{"compound": "isolated slab with 6 metal-atom layers built from bulk P21/c HfO2 in the (011) orientation", "system": "bare", "method": "r²SCAN+rVV10", "remark": "this method missed its lab check", "change from the bulk in the spacing between cation layers 1 and 2 (counted from the surface, mean of both faces) [%]": -18.5, "change from the bulk in the spacing between cation layers 2 and 3 (counted from the surface, mean of both faces) [%]": 7.2, "change from the bulk in the spacing between cation layers 3 and 4 (counted from the surface, mean of both faces) [%]": -5.8}
{"compound": "isolated slab with 5 metal-atom layers built from bulk P21/c Hf0.5Zr0.5O2 in the (-111) orientation", "system": "Hf and Zr in alternate planes, with 2 × (O replaced by 2 F) on each face per 44 Å² cell", "method": "r²SCAN+rVV10", "remark": "not checked against measurements", "change from the bulk in the spacing between cation layers 1 and 2 (counted from the face with the higher vacuum level) [%]": 0.8, "change from the bulk in the spacing between cation layers 2 and 3 (counted from the face with the higher vacuum level) [%]": 0.5, "change from the bulk in the spacing between cation layers 3 and 4 (counted from the face with the higher vacuum level) [%]": 0.4, "change from the bulk in the spacing between cation layers 4 and 5 (counted from the face with the higher vacuum level) [%]": 0.2}
{"compound": "a free-standing (010) film of 2 cation layers cut from polar orthorhombic (Pca21) ZrO2", "system": "polar axis c, bare", "method": "r²SCAN+rVV10", "remark": "this method missed its lab check; the film left that phase as it relaxed, and what it became depends on the search", "change from the bulk in the spacing between cation layers 1 and 2 (counted from the surface, mean of both faces) [%]": 17.3}